Calculated properties

Ti3HfAl2C2 (space group P3m1) / PET-OMat-S (machine-learned potential) (remark: without LO-TO splitting) / highest optical phonon frequency at Γ 632 cm^-1
CaHOF (space group R3m), +1.6% biaxial strain in the (0001) plane / HSE06 / calculated energy gap 6.54 eV
LuAgOS (space group Cmme, orthorhombic) / SevenNet-0 (machine-learned potential) / bulk modulus B 93 GPa
TlMgScCl$_{6}$ (space group P312, trigonal) / r2SCAN+SOC / harmonic average of the effective mass of holes over crystal directions 0.760 m_0
CsSnAlF6 (space group P1) / DD-r2SCANH / calculated energy gap 7.94 eV
AgIr2Cu (space group P4/mmm) / r2SCAN / density of states N(E) averaged over approximately E$_{F}$ ± 0.2 eV 1.452 states/eV per atom / average electron speed at the Fermi level 3.257 10⁵ m/s / ħω_p (directional average) 6.903 eV / ω$_{p}$ (basal plane) 7.803 eV / Drude plasma frequency for light polarized along c 4.604 eV / directionally averaged resistivity–mean free path product 5.396 10⁻¹⁶ Ω m²
CaYPd$_{6}$Au$_{4}$ (space group Immm, orthorhombic) / r2SCAN / mean bond length at the Y site for 6-fold coordination 3.093 Å
CaCoMnGe$_{2}$ (space group I$\bar{4}$m2, tetragonal), +1.5% biaxial strain in the (001) plane / PET-OMat-S (machine-learned potential) / volume 17.3 Å^3/atom
ilmenite-type calcium tin oxide, -2% biaxial strain in the (0001) plane / LDA / E$_{strain}$ 10.22 meV/atom / average in-plane normal stress (+ tensile, − compressive) -6.314 GPa
SrBiBO$_{4}$ (space group C2/m, monoclinic) / M05-2X / calculated smallest valence-to-conduction band gap at the same k-point 7.586 eV
BaCaCu$_{2}$Ga$_{2}$ (space group P$\bar{3}$m1, trigonal) / PBEsol / volume 22.3 Å^3/atom
CaHfO3 (space group C2/m) / SevenNet-0+D3(BJ) (machine-learned potential) / volume 14.0 Å^3/atom